Computed values

A (100) slab of zirconium vanadium boride ZrV2B2 [I4/mmm] (5.1 Å film) was studied in mBEEF (remark: doubtful), where its electronic density of states near the Fermi level (within about 0.2 eV) equals 0.692 states/eV per atom, its spin polarization near the Fermi level equals -5.15 % and its maximum site-projected spin moment equals 1.483 μ_B.